DFT results

Al1 C1 Zr3 (Pm-3m, no. 221) was studied in PET-MAD-S 1.6 (machine-learned potential), where its v_L (polycrystal) equals 6.560 km/s, its transverse sound velocity v_t of the polycrystalline aggregate equals 3.886 km/s and its θ_D from the mean sound velocity equals 484.4 K.
C1 Cr1 Fe2 Sn1 (P4/mmm, no. 123) was studied in HSE06 hybrid DFT (remark: doubtful), where its bulk modulus B equals 74 GPa.
Al4 In1 P3 Sb2 (Cm, no. 8) was studied in r2SCAN meta-GGA, where its highest Gamma-point phonon wavenumber of the calculated cell equals 428.0 cm⁻¹ and its InAl4Sb5–InAl4P5 mixing energy (Cm endmembers as reference) equals 50.94 meV/atom.
Within DD-r²SCANH, LuWN3 (R3c) is found to have a computed min. direct gap of 2.559 eV.